First-principles data

Crystal; Method; Remark; Thermochemical threshold at 0 K [eV]
the gas-phase dissociative electron attachment e⁻ + GaH(OMe) → GaH + OCH3⁻; B2GP-PLYP-D3(BJ)//ωB97X-D3(BJ); not checked against measurements; 0.92
reaction MoH(g) + e⁻ → Mo⁺(g) + H⁻(g) + e⁻; r2SCAN-D4//ωB97X-D3(BJ); not checked against measurements; 9.10